- InAl4PSb4 (space group I-4): PBEsol polycrystalline transverse sound velocity 2.596 km/s, Θ_D (elastic) 283.6 K
- LaYCu4O8 (space group I-4): MACE-MPA-0 (machine-learned potential) polycrystalline transverse sound velocity 2.833 km/s, Θ_D (elastic) 416.8 K
- Cd2Si2Sb3As (space group C2): SevenNet-l3i5 (machine-learned potential) polycrystalline transverse sound velocity 1.657 km/s, Θ_D (elastic) 179.4 K
- Ir4As4TeSe3 (space group R3): MACE-MPA-0 (machine-learned potential) polycrystalline transverse sound velocity 2.905 km/s, Θ_D (elastic) 362.6 K
- W3TaMo2Al2 (space group Pmm2): PET-OMAD-S (machine-learned potential) polycrystalline transverse sound velocity 3.018 km/s, Θ_D (elastic) 402.3 K
- Zr6Al2GaN3 (space group C2/m): r2SCAN polycrystalline transverse sound velocity 3.742 km/s, Θ_D (elastic) 488.3 K
- Hf2Ti4PdSb (space group Pm): PET-OMat-S (machine-learned potential) polycrystalline transverse sound velocity 2.356 km/s, Θ_D (elastic) 297.8 K
- TaNb3Co12 (space group Im-3m): MACE-MPA-0 (machine-learned potential) polycrystalline transverse sound velocity 3.345 km/s, Θ_D (elastic) 483.5 K
- Ni3PtS4 (space group Fmmm): PET-OMat-S (machine-learned potential) polycrystalline transverse sound velocity 2.098 km/s, Θ_D (elastic) 276.4 K
- Pd2NiSiGe3 (space group Cm): MACE-MPA-0 (machine-learned potential) polycrystalline transverse sound velocity 1.993 km/s, Θ_D (elastic) 264.4 K
- CoNi5PdSb (space group I212121): PET-OMat-S (machine-learned potential) polycrystalline transverse sound velocity 2.443 km/s, Θ_D (elastic) 351.9 K
- Cs3RbSr4Sb4 (space group I4mm): r2SCAN polycrystalline transverse sound velocity 1.363 km/s, Θ_D (elastic) 125.0 K
- Mg4SiGeO8 (space group P3m1): rigid-ion Morse (force field) polycrystalline transverse sound velocity 3.762 km/s, Θ_D (elastic) 561.2 K
- Pt3TiNi2Al9 (space group R3): SevenNet-l3i5 (machine-learned potential) polycrystalline transverse sound velocity 2.324 km/s, Θ_D (elastic) 310.4 K
- FeCoNi6 (space group Cmcm): SevenNet-0 (machine-learned potential) polycrystalline transverse sound velocity 2.705 km/s, Θ_D (elastic) 408.1 K
- Ni2Cu2Al2In (space group Amm2): PET-OMat-S (machine-learned potential) polycrystalline transverse sound velocity 2.163 km/s, Θ_D (elastic) 305.6 K
- CoIrAl2O8 (space group Immm): PBEsol (remark: doubtful) polycrystalline transverse sound velocity 4.232 km/s, Θ_D (elastic) 667.9 K
- RbNaCdO2 (space group C2/c): PBEsol polycrystalline transverse sound velocity 1.550 km/s, Θ_D (elastic) 199.9 K
- Zr2Rh12AlGa (space group I4/mmm): PET-OMAD-S (machine-learned potential) polycrystalline transverse sound velocity 2.993 km/s, Θ_D (elastic) 411.2 K
- Ag2FeSnSeS3 (space group Pmn21): PET-OMat-S (machine-learned potential) (remark: not the ground state) polycrystalline transverse sound velocity 1.757 km/s, Θ_D (elastic) 204.5 K
- Sr2TaNbN2O4 (space group I4): r2SCAN polycrystalline transverse sound velocity 3.722 km/s, Θ_D (elastic) 516.6 K
- Mg6SeS5 (space group Pm): PET-OMAD-S+D3(BJ) (machine-learned potential) polycrystalline transverse sound velocity 2.498 km/s, Θ_D (elastic) 297.9 K
- Ni6Au2Sn9Pb3 (space group Pm): PET-OMat-S (machine-learned potential) polycrystalline transverse sound velocity 1.699 km/s, Θ_D (elastic) 205.0 K
- CaMg2Hg3O6 (space group C2/m): MACE-MPA-0+D3(BJ) (machine-learned potential) polycrystalline transverse sound velocity 1.903 km/s, Θ_D (elastic) 260.7 K